First-principles data

We ran r2SCAN+rVV10 on substitutional Si on the Ga site (Si<sub>Ga</sub>) (site 3 of 3) in Ga<sub>5</sub>Al<sub>2</sub>As<sub>7</sub> [Imm2] (substituted fraction x = 1/10) (remark: doubtful) and found that its energy of substitution is 1.70 eV.
When substitutional Gd on the Ti site (Gd<sub>Ti</sub>) in columbite titanium dioxide (substituted fraction x = 1/8) is calculated with r2SCAN (remark: doubtful: it includes the strain energy of another functional's geometry), the energy of substitution is 2.30 eV.
We ran r2SCAN+D3(BJ) on substitutional N on the S site (N<sub>S</sub>) (site 2 of 4) in Zr<sub>2</sub>TiSnS<sub>8</sub> [P2/m] (substituted fraction x = 1/16) and found that its energy of substitution is 2.03 eV.
When Er substituting for In in InN [F-43m] (1 in 16) is calculated with PBEsol, the energy of substitution is -2.52 eV.
We ran PET-OMat-S (machine-learned potential) on substitutional Fe on the Al site (Fe<sub>Al</sub>) (site 1 of 2) in Ti<sub>2</sub>Ru<sub>5</sub>Al<sub>3</sub> [P-1] (substituted fraction x = 1/9) and found that its energy of substitution is 1.57 eV.
We ran PET-OMat-S (machine-learned potential) on substitutional W on the Sc site (W<sub>Sc</sub>) (next to 2 As, 3 Sb and 1 Te) in Sc<sub>4</sub>Sb<sub>2</sub>AsTe [P2/m] (substituted fraction x = 1/16) and found that its energy of substitution is 4.39 eV.
When substitutional Zr on the Y site (Zr<sub>Y</sub>) in YPdGe<sub>2</sub> [P2<sub>1</sub>/m] (substituted fraction x = 1/8) is calculated with N12 (remark: doubtful: it includes the strain energy of another functional's geometry), the energy of substitution is 0.79 eV.
We ran SCAN+rVV10 on substitutional Te on the As site (Te<sub>As</sub>) (site 4 of 4) in Ga<sub>5</sub>Al<sub>2</sub>As<sub>4</sub>Sb<sub>3</sub> [Cm] (substituted fraction x = 1/12) (remark: doubtful: it includes the strain energy of another functional's geometry) and found that its energy of substitution is 0.81 eV.
When substitutional Sn on the Si site (Sn<sub>Si</sub>) (next to 1 Mo, 5 Pt and 2 Si) in MoPt<sub>2</sub>Si<sub>3</sub> [Pmc2<sub>1</sub>] (substituted fraction x = 1/12) is calculated with r2SCAN, the energy of substitution is 1.09 eV.
When substitutional Zr on the Ba site (Zr<sub>Ba</sub>) in SrSi2-type barium disilicide (substituted fraction x = 1/8) is calculated with SOGGA (remark: doubtful), the energy of substitution is 1.72 eV.
We ran PBEsol on Hf substituting for Zr (site 3 of 3) in Zr3TaWC5 [R3m] (1 in 12) (remark: doubtful: the result may have an error that comes from the set-up or the analysis) and found that its energy of substitution is -0.38 eV.
We ran r2SCAN on Mg substituting for Zn (site 1 of 3) in Hg2Zn3Se3Te2 [Cm] (1 in 9) and found that its energy of substitution is -0.91 eV.
When substitutional Ge on the Ga site (Ge<sub>Ga</sub>) (site 2 of 2) in Ga<sub>2</sub>AlB<sub>2</sub>As<sub>5</sub> [R3m] (substituted fraction x = 1/6) is calculated with HSE06, the energy of substitution is 1.68 eV.
When As substituting for Sn in SnGe2 [I41/amd] (1 in 10) is calculated with LDA, the energy of substitution is 0.35 eV.
When substitutional Sb on the Ni site (Sb<sub>Ni</sub>) (site 1 of 2) in Ni<sub>3</sub>GeS<sub>4</sub> [I-42m] (substituted fraction x = 1/12) is calculated with r2SCAN (remark: doubtful: it includes the strain energy of another functional's geometry), the energy of substitution is 2.31 eV.
We ran r2SCAN on Ta substituting for Pt (4-fold site) in Pt2Si [P31m] (1 in 18) (remark: doubtful: it includes the strain energy of another functional's geometry) and found that its energy of substitution is 1.78 eV.